We ran DFT (r2SCAN) on Ba1 O6 Pb1 Sn1 Ti1 in Pmmm (remark: doubtful: the cell and its end members may not have kept one structure) and found that its energy of mixing from Ba2TiSnO6 and Pb2TiSnO6 in the P4/mmm structure is 1.041 meV/atom.